{"formula": "ScSbS₃", "sg": "P2₁/m, monoclinic", "xc": "G0W0@r2SCAN (with r2SCAN's spin-orbit coupling added)", "calculated energy difference between the lowest direct and fundamental quasiparticle gaps (G₀W₀ including spin–orbit coupling) [eV]": 0.38}
{"formula": "zinc tungstate", "sg": "P2/c, monoclinic", "xc": "G0W0@r2SCAN (with r2SCAN's spin-orbit coupling added)", "calculated energy difference between the lowest direct and fundamental quasiparticle gaps (G₀W₀ including spin–orbit coupling) [eV]": 0.00}
{"formula": "Ba₂Sc₂O₅", "sg": "Ima2, orthorhombic", "xc": "G0W0@r2SCAN (with r2SCAN's spin-orbit coupling added)", "calculated energy difference between the lowest direct and fundamental quasiparticle gaps (G₀W₀ including spin–orbit coupling) [eV]": 0.00}
{"formula": "aluminum antimonide", "sg": "F-43m, cubic", "xc": "G0W0@r2SCAN (with r2SCAN's spin-orbit coupling added)", "calculated energy difference between the lowest direct and fundamental quasiparticle gaps (G₀W₀ including spin–orbit coupling) [eV]": 0.53}
{"formula": "LiGeTe₂", "sg": "P-1, triclinic", "xc": "G0W0@r2SCAN (with r2SCAN's spin-orbit coupling added)", "calculated energy difference between the lowest direct and fundamental quasiparticle gaps (G₀W₀ including spin–orbit coupling) [eV]": 0.28}
{"formula": "1T-titanium disulfide", "sg": "P-3m1, trigonal", "xc": "G0W0@r2SCAN", "calculated energy difference between the lowest direct and fundamental quasiparticle gaps (G₀W₀ including spin–orbit coupling) [eV]": 0.52}
{"formula": "Na₄Ge₂Te₅", "sg": "P-1, triclinic", "xc": "G0W0@r2SCAN (with r2SCAN's spin-orbit coupling added)", "calculated energy difference between the lowest direct and fundamental quasiparticle gaps (G₀W₀ including spin–orbit coupling) [eV]": 0.06}